Simulation summary

LAK gives substitutional arsenic on the sulfur site (next to 3 Mg and 3 Pb) in Mg2Pb3S3Se2 (#12) (1 of 9 replaced) (remark: doubtful: it includes the strain energy of another functional's geometry) a substitution energy E_sub of 2.52 eV.

DFT (PBEsol) predicts that Cl substituting for Br in RbZn2BO3Br2 (R32) (1 in 8) has a substitution energy E_sub of -0.32 eV.

rVV10 gives substitutional gallium on the sulfur site (site 2 of 3) in ZrS3 (zirconium sulfide) (#11) (1 of 36 replaced) a substitution energy E_sub of 1.15 eV.

DFT (PBEsol) gives substitutional tantalum on the scandium site in Sc-Rh-Pt compound ScRhPt2 (#123) (1 of 8 replaced) a substitution energy E_sub of 0.27 eV.

r²SCAN+D3(BJ)-ATM predicts that As substituting for Zn in ZnWO4 (P2/c) (1 in 4) has a substitution energy E_sub of 3.31 eV.

DFT (PBEsol) gives substitutional gold on the nickel site in NiAl2O4 (nickel aluminum oxide) (#141) (1 of 4 replaced) a substitution energy E_sub of 2.73 eV.

DFT (PBEsol) gives substitutional gallium on the zinc site in La-Pt-Zn compound La3Pt4Zn4 (#12) (1 of 12 replaced) a substitution energy E_sub of -0.48 eV.

MS2 predicts that Be substituting for Ir in IrO2 (P42/mnm) (1 in 8) (remark: doubtful: it includes the strain energy of another functional's geometry) has a substitution energy E_sub of -2.66 eV.

DFT (r2SCAN) gives Cu substituting for Ni in RhPt9Ni2 (P4/mmm) (1 in 8) a substitution energy E_sub of -0.19 eV.

hybrid DFT (HSE06) predicts that Cl substituting for Se in Hg4SeTe3 (Pmn21) (1 in 4) (remark: doubtful) has a substitution energy E_sub of 0.19 eV.

HSE06+D3(BJ) gives substitutional phosphorus on the selenium site (site 3 of 4) in ordered SnS1.2Se0.8 (#8) (1 of 8 replaced) (remark: doubtful: it includes the strain energy of another functional's geometry) a substitution energy E_sub of 2.16 eV.

DFT (r2SCAN) predicts that Ni substituting for V in VNbO4 (Pbcn) (1 in 8) has a substitution energy E_sub of 3.10 eV.

hybrid DFT (HSE06) predicts that Cl substituting for Se (next to 1 Cd, 2 In and 1 Li) in LiCdInSe3 (Cm) (1 in 18) (remark: doubtful: it includes the strain energy of another functional's geometry) has a substitution energy E_sub of 0.84 eV.

DFT (r2SCAN) gives substitutional sodium on the lead site (site 5 of 5) in Pb5Sn2Se2Te5 (#8) (1 of 15 replaced) a substitution energy E_sub of -0.67 eV.

r²SCAN+SOC gives Mo substituting for In in L12 Pt3In (Pm-3m) (1 in 8) a substitution energy E_sub of 0.00 eV.

TM predicts that Pb substituting for In (site 7 of 7) in In7P2As4Sb (Cm) (1 in 21) (remark: doubtful: it includes the strain energy of another functional's geometry) has a substitution energy E_sub of 1.24 eV.

DFT (LDA) gives substitutional cobalt on the iridium site in Ru-Ir compound RuIr3 (#194) (1 of 18 replaced) (remark: doubtful: it includes the strain energy of another functional's geometry) a substitution energy E_sub of 0.07 eV.

DFT (PBEsol) predicts that substitutional platinum on the aluminum site in Pd-Al compound PdAl2 (#225) (1 of 32 replaced) (remark: doubtful) has a substitution energy E_sub of 0.61 eV.

DFT (r2SCAN) gives substitutional platinum on the gold site in Sr-Au-Zn compound Sr2AuZn5 (#11) (1 of 4 replaced) a substitution energy E_sub of -0.30 eV.

vdW-DF2 predicts that substitutional iron on the cobalt site in Mn-Co-Sn compound MnCoSn4 (#12) (1 of 4 replaced) (remark: doubtful: it includes the strain energy of another functional's geometry) has a substitution energy E_sub of 0.13 eV.

r²SCAN+D3(BJ)-ATM+SOC predicts that substitutional silver on the cadmium site in BeCdGe2P4 (#82) (1 of 5 replaced) has a substitution energy E_sub of 1.26 eV.

r²SCAN+SOC gives substitutional lithium on the magnesium site in Mg-Pd-Bi compound Mg2PdBi (#123) (1 of 16 replaced) (remark: doubtful: it includes the strain energy of another functional's geometry) a substitution energy E_sub of -0.07 eV.

DFT (r2SCAN) gives substitutional platinum on the cobalt site in CaRuCoSi2 (calcium ruthenium cobalt silicide) (#119) (1 of 5 replaced) a substitution energy E_sub of -1.59 eV.

DFT (r2SCAN) gives substitutional silver on the tin site (site 2 of 2) in PbSn4Te5 (lead tin telluride) (#12) (1 of 12 replaced) (remark: doubtful: it includes the strain energy of another functional's geometry) a substitution energy E_sub of 0.43 eV.

hybrid DFT (HSE06) predicts that substitutional ruthenium on the copper site in SrCuO2 (strontium copper oxide) (#63) (1 of 8 replaced) (remark: doubtful: it includes the strain energy of another functional's geometry) has a substitution energy E_sub of -2.62 eV.

r²SCAN+D3(BJ)-ATM predicts that substitutional arsenic on the indium site in 3R-AgInO2 (1 of 7 replaced) has a substitution energy E_sub of 2.73 eV.

hybrid DFT (HSE06) predicts that substitutional silver on the copper site in 3R-CuAlO2 (1 of 16 replaced) has a substitution energy E_sub of 0.86 eV.

rMS-RPBEl gives substitutional cadmium on the vanadium site (site 2 of 2) in V2TiMoS8 (vanadium titanium molybdenum sulfide) (#25) (1 of 4 replaced) (remark: doubtful: it includes the strain energy of another functional's geometry) a substitution energy E_sub of 5.00 eV.

hybrid DFT (HSE06) gives substitutional tin on the silicon site in Y2Pd5Si2 (yttrium palladium silicide) (#123) (1 of 8 replaced) (remark: doubtful: it includes the strain energy of another functional's geometry) a substitution energy E_sub of 1.13 eV.

BLYP predicts that substitutional chromium on the germanium site in A15 V3Ge (#223) (1 of 8 replaced) (remark: doubtful: it includes the strain energy of another functional's geometry) has a substitution energy E_sub of 0.47 eV.

TM predicts that substitutional silver on the iridium site in L10 NbIr (1 of 16 replaced) (remark: doubtful: it includes the strain energy of another functional's geometry) has a substitution energy E_sub of 1.59 eV.

r²SCAN+SOC predicts that substitutional gold on the silver site in Mo-Ag compound Mo7Ag (#12) (1 of 4 replaced) (remark: doubtful: it includes the strain energy of another functional's geometry) has a substitution energy E_sub of -0.85 eV.